First-principles data

r2SCAN+U predicts that Ba2MnO4 (I4/mmm) has a D_calc of 6.38 g/cm³ and a ΔE vs. competing phases of 27 meV/atom.

DFT (r2SCAN) predicts that GePN3 (P21) has a D_calc of 4.05 g/cm³, a ΔE vs. competing phases of 24 meV/atom and an energy of cohesion of 4.60 eV per atom.

DFT (r2SCAN) predicts that SrTcO3 (Pnma) has a D_calc of 6.27 g/cm³, a ΔE vs. competing phases of -61 meV/atom and an energy of cohesion of 5.74 eV per atom.

DFT (r2SCAN) predicts that rock-salt ScAs (Fm-3m) has a D_calc of 4.85 g/cm³, a ΔE vs. competing phases of -408 meV/atom, an energy of cohesion of 5.04 eV per atom and a DOS at EF of 0.11 per eV per atom. Experiment gives ScAs (Fm-3m) a cohesive energy of 227 kcal/mol (six-coordinate structure).

DFT (r2SCAN) gives Al4As4CdS (I-4) a D_calc of 3.96 g/cm³ and an energy of cohesion of 3.60 eV per atom.

DFT (r2SCAN) predicts that Ge8Mn6Sc7 (I4/mmm) has a D_calc of 5.62 g/cm³, a ΔE vs. competing phases of 35 meV/atom, an energy of cohesion of 4.39 eV per atom and a DOS at EF of 0.36 per eV per atom.

DFT (r2SCAN) gives FeRu2Si (R-3m) a D_calc of 9.36 g/cm³, a ΔE vs. competing phases of 45 meV/atom, an energy of cohesion of 5.89 eV per atom and a DOS at EF of 0.25 per eV per atom.

DFT (r2SCAN) gives BeMgSb4Si2 (I-4) a D_calc of 4.38 g/cm³, a ΔE vs. competing phases of 104 meV/atom and an energy of cohesion of 3.14 eV per atom.

r2SCAN+D4 predicts that C6N4 (P2_1/c) has a D_calc of 1.40 g/cm³ and a ΔE vs. competing phases of 670 meV/atom.

DFT (r2SCAN) gives Ni2RhP (Cmcm) a D_calc of 9.06 g/cm³, a ΔE vs. competing phases of 49 meV/atom, an energy of cohesion of 5.02 eV per atom and a DOS at EF of 0.64 per eV per atom.

DFT (r2SCAN) gives PaCF (C2/m) a D_calc of 10.19 g/cm³ and an energy of cohesion of 6.96 eV per atom.

DFT (r2SCAN) gives MgB2O4 (C2/c) a D_calc of 3.33 g/cm³, a ΔE vs. competing phases of 34 meV/atom and an energy of cohesion of 6.36 eV per atom.

r2SCAN+rVV10 predicts that ScAsTe (Pnma) has a D_calc of 6.17 g/cm³, a ΔE vs. competing phases of 22 meV/atom and an energy of cohesion of 4.40 eV per atom.

r2SCAN+U gives La4MgMo2O12 (R-3) a D_calc of 6.68 g/cm³ and a ΔE vs. competing phases of 25 meV/atom.

DFT (r2SCAN) predicts that Cu13Ni3 (Im-3m) has a D_calc of 9.28 g/cm³, a ΔE vs. competing phases of 18 meV/atom, an energy of cohesion of 4.02 eV per atom and a DOS at EF of 0.39 per eV per atom.

r2SCAN+U gives F3FeNa (Cmcm) a D_calc of 3.85 g/cm³ and a ΔE vs. competing phases of 5 meV/atom.